DFT results

| Formula | Symmetry | Case | Theory | Result |
|---|---|---|---|---|
| TlInZnSiTe4 | #23 | +0.5% [100] uniaxial strain | HSE06 hybrid DFT | volume 31.0 Å³/atom |
| NbRu2Pt | C2/m | - | r2SCAN+SOC | density of states within about 0.4 eV of the Fermi level 0.691 states/eV per atom |
| CsPSSe2 | Immm | -0.8% uniaxial strain along [100] | r2SCAN+SOC | volume 33.9 Å³/atom |
| ordered Zn0.5Cd0.25Hg0.25S0.75Se0.25 | #6 | - | DFT (PBEsol) | mean electron mass 0.08 m_e |